## defect-spinel aluminium sulfide, Al self-interstitial, in the growth that favours it most
r²SCAN with HSE06 band edges results
remark: further charges may be stable
defect formation energy of the +3 charge state for E_F at the valence band edge: -4.95 eV
defect formation energy of the +2 charge state for E_F at the valence band edge: -2.38 eV
defect formation energy of the +1 charge state for E_F at the valence band edge: -0.87 eV

## Ag2SnTe2S (Cmc21), Ag vacancy, in the growth that favours it most
r²SCAN+rVV10 with HSE06 band edges results
defect formation energy of the 0 charge state for E_F at the valence band edge: 0.57 eV
defect formation energy of the -1 charge state for E_F at the valence band edge: 0.63 eV

## chalcopyrite AGSe, Se self-interstitial, in the growth that favours it most
r²SCAN+rVV10 with HSE06 band edges results
defect formation energy of the +2 charge state for E_F at the valence band edge: 1.56 eV
defect formation energy of the +1 charge state for E_F at the valence band edge: 1.25 eV
defect formation energy of the 0 charge state for E_F at the valence band edge: 1.57 eV
defect formation energy of the -1 charge state for E_F at the valence band edge: 3.65 eV
defect formation energy of the -2 charge state for E_F at the valence band edge: 5.30 eV

## wurtzite-stannite Cu2CdGeS4 (Pmn21), Ge on Cu's site, in the growth that favours it most
r²SCAN with HSE06 band edges results
remark: further charges may be stable
defect formation energy of the +3 charge state for E_F at the valence band edge: 0.76 eV
defect formation energy of the +2 charge state for E_F at the valence band edge: 0.71 eV
defect formation energy of the +1 charge state for E_F at the valence band edge: 0.78 eV
defect formation energy of the 0 charge state for E_F at the valence band edge: 2.43 eV

## BaGa₂Ge₂O₈ (P2₁/c), F-for-O substitution, site 4e at 0.43 0.19 0.57, in the growth that favours it most
r²SCAN with HSE06 band edges results
defect formation energy of the +1 charge state for E_F at the valence band edge: -2.10 eV
defect formation energy of the 0 charge state for E_F at the valence band edge: 2.24 eV
defect formation energy of the -1 charge state for E_F at the valence band edge: 5.71 eV

## BTO (C222₁), H interstitial defect, in the growth that favours it most
r²SCAN with HSE06 band edges results
remark: further charges may be stable
defect formation energy of the +1 charge state for E_F at the valence band edge: -1.93 eV
defect formation energy of the 0 charge state for E_F at the valence band edge: 1.58 eV

## Al₄O₈Ti (C2/m), Cl-for-O substitution, site 4i at 0.44 0 0.08, in the growth that favours it most
r²SCAN with HSE06 band edges results
remark: further charges may be stable
defect formation energy of the +1 charge state for E_F at the valence band edge: -2.15 eV
defect formation energy of the 0 charge state for E_F at the valence band edge: 0.86 eV

## Ba3In2P4 (C2/c), P on In's site, in the growth that favours it most
r²SCAN+rVV10 with HSE06 band edges results
defect formation energy of the +2 charge state for E_F at the valence band edge: 0.01 eV
defect formation energy of the +1 charge state for E_F at the valence band edge: 0.68 eV
defect formation energy of the 0 charge state for E_F at the valence band edge: 1.08 eV
defect formation energy of the -1 charge state for E_F at the valence band edge: 2.63 eV
defect formation energy of the -2 charge state for E_F at the valence band edge: 3.83 eV

## 24R-silicon carbide (R3m), C-on-Si antisite defect, site 3a at 0 0 0.29, in the growth that favours it most
r²SCAN with HSE06 band edges results
defect formation energy of the 0 charge state for E_F at the valence band edge: 3.40 eV

## rock-salt BaSe (Fm-3m), interstitial Ba, in the growth that favours it most
r²SCAN+rVV10 with HSE06 band edges results
remark: further charges may be stable
defect formation energy of the +2 charge state for E_F at the valence band edge: -1.50 eV
defect formation energy of the +1 charge state for E_F at the valence band edge: 1.07 eV

## clinopyroxene ZnSiO3 (C2/c), F on O's site, site 8f at 0.12 0.26 0.13, in the growth that favours it most
r²SCAN with HSE06 band edges results
defect formation energy of the +1 charge state for E_F at the valence band edge: -2.80 eV
defect formation energy of the 0 charge state for E_F at the valence band edge: 1.68 eV
defect formation energy of the -1 charge state for E_F at the valence band edge: 6.64 eV

## RhSSn (P2₁/c), Se-for-S substitution, in the growth that favours it most
r²SCAN with HSE06 band edges results
defect formation energy of the 0 charge state for E_F at the valence band edge: 0.18 eV

## Nd₁₀S₁₉ (P4₂/n), F-for-S substitution, site 8g at 0.05 0.15 0.56, in the growth that favours it most
r²SCAN with HSE06 band edges results
defect formation energy of the +1 charge state for E_F at the valence band edge: 0.70 eV
defect formation energy of the 0 charge state for E_F at the valence band edge: 1.87 eV

## magnesium germanium nitride (Cm), N vacancy, site 2a at 0.44 0 0.8, in equilibrium with the phases into which the crystal would decompose
r²SCAN with HSE06 band edges results
remark: further charges may be stable
defect formation energy of the +1 charge state for E_F at the valence band edge: -0.21 eV
defect formation energy of the 0 charge state for E_F at the valence band edge: 2.33 eV

## Ga₂PSb (I-42d), Fe-for-Ga substitution, in the growth that favours it most
r²SCAN with HSE06 band edges results
defect formation energy of the +1 charge state for E_F at the valence band edge: 1.49 eV
defect formation energy of the 0 charge state for E_F at the valence band edge: 1.33 eV
defect formation energy of the -1 charge state for E_F at the valence band edge: 1.88 eV
defect formation energy of the -2 charge state for E_F at the valence band edge: 3.19 eV
defect formation energy of the -3 charge state for E_F at the valence band edge: 5.45 eV

## In₂O₅Ra₂ (Ima2), vanadium-for-In substitution, site 4b at 0.25 0.56 0.02, in the growth that favours it most
r²SCAN with HSE06 band edges results
remark: further charges may be stable
defect formation energy of the +2 charge state for E_F at the valence band edge: -3.15 eV
defect formation energy of the +1 charge state for E_F at the valence band edge: -1.59 eV